1. B2 CoGa: RPBE average DOS within approximately ±0.2 eV of the Fermi level 0.644 states/eV per atom, ⟨v_F⟩ 2.453 10⁵ m/s
2. MoF (space group Fm-3m), at p = 10 GPa: SCAN average DOS within approximately ±0.2 eV of the Fermi level 1.088 states/eV per atom, ⟨v_F⟩ 3.957 10⁵ m/s
3. FeNiTe2 (space group P-3m1): DFT-LDA average DOS within approximately ±0.2 eV of the Fermi level 0.976 states/eV per atom, ⟨v_F⟩ 2.916 10⁵ m/s
4. TiCrN2 (space group P-6m2), at p = 4 GPa: DFT (PBEsol) average DOS within approximately ±0.2 eV of the Fermi level 0.932 states/eV per atom, ⟨v_F⟩ 1.780 10⁵ m/s, spin polarization around the Fermi energy 38.48 %, largest local spin magnetic moment μ_spin 0.686 μ_B
5. Ni3Au3Sn2 (space group P-6m2): DFT (PBEsol) average DOS within approximately ±0.2 eV of the Fermi level 0.587 states/eV per atom
6. manganese (space group Im-3m): DFT (PBE) (remark: not the ground state) average DOS within approximately ±0.2 eV of the Fermi level 2.043 states/eV per atom, ⟨v_F⟩ 2.601 10⁵ m/s, spin polarization around the Fermi energy 55.13 %, G_Hill 53.85 GPa, isotropic Young's modulus in the Voigt–Reuss–Hill (VRH) scheme 150.5 GPa, elastic tensor component C11 255.1 GPa [expt.: Mn (cubic): Young's modulus 198 GPa; Mn (α, I-43m): shear modulus 79.5 GPa]
7. AgIn (space group P4/mmm), biaxially strained by +1% in the (100) plane: r²SCAN+D3(BJ) average DOS within approximately ±0.2 eV of the Fermi level 0.314 states/eV per atom, ⟨v_F⟩ 12.37 10⁵ m/s
8. lanthanum hexaboride (space group Pm-3m), +4.5% [110]/[001] shear strain: r2SCAN meta-GGA average DOS within approximately ±0.2 eV of the Fermi level 0.131 states/eV per atom, strain energy 6.453 meV atom⁻¹, shear stress τ 4.457 GPa
9. InCuSnBi (space group P3m1): DFT (PBE) average DOS within approximately ±0.2 eV of the Fermi level 0.509 states/eV per atom, ⟨v_F⟩ 8.292 10⁵ m/s
10. ThCr2Si2-type BaCo2As2: MS2 average DOS within approximately ±0.2 eV of the Fermi level 0.574 states/eV per atom, spin polarization around the Fermi energy 24.45 %, largest local spin magnetic moment μ_spin 0.549 μ_B
11. GdAgPb (space group P63/mmc), keeping the GdCuPb lattice: DFT (PBE) (remark: doubtful) average DOS within approximately ±0.2 eV of the Fermi level 0.339 states/eV per atom, spin polarization around the Fermi energy -4.05 %
12. Dy2CF2 (space group P-3m1): DFT (PBEsol) average DOS within approximately ±0.2 eV of the Fermi level 2.384 states/eV per atom, spin polarization around the Fermi energy -99.87 %, largest local spin magnetic moment μ_spin 4.781 μ_B
13. GePb3C3Sn (space group Pmm2): rSCAN average DOS within approximately ±0.2 eV of the Fermi level 0.155 states/eV per atom
14. yuanjiangite (AuSn): DFT (PBEsol) average DOS within approximately ±0.2 eV of the Fermi level 0.326 states/eV per atom, ⟨v_F⟩ 11.50 10⁵ m/s, temperature of fusion (T_fus) 640.8 K [expt.: melting point 418 °C (thermal analysis)]
15. WMo2 (space group C2/m), biaxially strained by +2% in the (001) plane: DFT (PBE) average DOS within approximately ±0.2 eV of the Fermi level 0.558 states/eV per atom
16. Co3Cu3Sn2 (space group Amm2): DFT (PBEsol) average DOS within approximately ±0.2 eV of the Fermi level 0.900 states/eV per atom, spin polarization around the Fermi energy -36.10 %, largest local spin magnetic moment μ_spin 0.897 μ_B